Calculated properties

Task: estimate the rev-vdW-DF2 result for SrGeTeO₆ in P312.
Answer: computed min. direct gap 3.487 eV

Task: estimate the r2SCAN+D3(BJ) result for Mg2Cd3SSe4 in R3m (+1.5% biaxial strain in the (0001) plane, other dimensions held).
Answer: computed min. direct gap 1.562 eV

Q: What does DFT-HSE06 give for Sr₂OPo in P4/nmm?
A: The computed min. direct gap is 2.638 eV.

Q: What does DFT-r2SCAN give for Ga4Al2P5Sb in P3m1 (remark: doubtful: the gap is so narrow that the bands may be crossed or inverted)?
A: The computed min. direct gap is 0.084 eV.